hexagonal InMgY (No. 194) / r2SCAN / bulk modulus: 56 GPa
SrIn5 (P6/mmm) / r2SCAN / phonon-limited resistivity at 300 K: 42 μΩ cm
monoclinic Y3Te2S2 (No. 12) / r2SCAN / density: 4.96 g/cm³ / energy above competing phases: 35 meV/atom / states at Fermi level: 0.26 per eV per atom
Bi2TiO5 (Cmc21) / G0W0@r²SCAN, with spin-orbit coupling where it matters, averaged at 300 K, over all directions / mean hole mass by G0W0: 1.44 mₑ
tetragonal Sb2OSe2 (No. 129) / HSE06+D3 / volume: 21 Å³ per atom
monoclinic Bi3OsTh4 (No. 13), (1 0 -1) surface plane / r²SCAN+rVV10 / work function: 3.7 eV
LuWO4 (P-1) / r²SCAN+U+rVV10 / lowest optical vibration: 89 cm⁻¹ / highest vibration at Γ, with the longitudinal shift: 846 cm⁻¹ / total width of the hyperbolic ranges: 611 cm⁻¹ / lowest polar vibration: 93 cm⁻¹
rhombohedral nickel carbide (No. 167), (10-14) surface plane, spin-unpolarized / r2SCAN / surface energy: 2.2 J/m²